We ran r²SCAN+U+rVV10 on Fe5O6 [#1] and found that its magnetization M is 0.0 μ_B/atom.
We ran r²SCAN on LaGe3 [#63] and found that its magnetization M is 0.0 μ_B/atom.
We ran r²SCAN on GaAl3Te6 [#1] and found that its magnetization M is 0.0 μ_B/atom.
When LaPd2Ge2 [I4/mmm] is calculated with r²SCAN, the magnetization M is 0.0 μ_B/atom.
When SrCoAs [#198] is calculated with r²SCAN, the magnetization M is 0.0 μ_B/atom.
When MgAl6GeP8 [Pm] is calculated with r²SCAN, the magnetization M is 0.0 μ_B/atom.
We ran r²SCAN+rVV10 on NaSnP [R-3m] and found that its magnetization M is 0.0 μ_B/atom.
We ran r²SCAN on Ni5Pt3 [Cmmm] and found that its magnetization M is 0.7 μ_B/atom.
When hafnium pyrovanadate [#15] is calculated with r²SCAN, the magnetization M is 0.0 μ_B/atom.
When Cd4TeSe3 [I-42m] is calculated with HSE06, the magnetization M is 0.0 μ_B/atom.
We ran r²SCAN on Ho3TaO7 [#1] (remark: 4f moments left out) and found that its magnetization M is 0.0 μ_B/atom.
We ran r²SCAN on Co2Ge [Pnma] and found that its magnetization M is 0.6 μ_B/atom.